Computed values

Within HSE06, Al6Ga2Ru [#189] is found to have a computed band-gap energy of 0.00 eV.
Within HSE06, KCsBrI [#160] is found to have a computed band-gap energy of 4.83 eV.
Within rev-vdW-DF2, CuZnV2 [#99] is found to have an E_f of 0.07 eV per atom.
Within rVV10, InBiCl6 [P312] (remark: without LO-TO splitting) is found to have a top zone-centre optical mode of 244 1/cm.
Ge2STe [Cm] (+1.5% biaxial strain in the (100) plane) was studied in PBEsol, where its a equals 7.053 Å, its b-axis length equals 4.040 Å, its c lattice constant equals 6.901 Å, its calculated density equals 5.481 g cm⁻³, its mean NN distance equals 2.598 Å and its minimum first-shell coordination distance d_min of Ge equals 2.487 Å.
Zn3Au4Hf [#123] was studied in PET-OMAD-S (machine-learned potential), where its bulk modulus K equals 132 GPa.
Within LDA, Al2ZnZr [#123] is found to have a DOS within ~0.4 eV of EF of 0.261 states/eV per atom.
Within PET-OMat-S (machine-learned potential), In5P2As3 [#119] is found to have a min. optical phonon freq. at Γ (imag. as negative) of 44.62 1/cm, a lattice thermal conductivity (κxx + κyy + κzz)/3 at 300 K of 18.89 W m-1 K-1, a lattice thermal conductivity κ⊥ (normal to c) at 300 K of 21.09 W m-1 K-1 and an orientation-averaged phonon thermal conductivity at 300 K for isotopically pure material of 18.92 W m-1 K-1.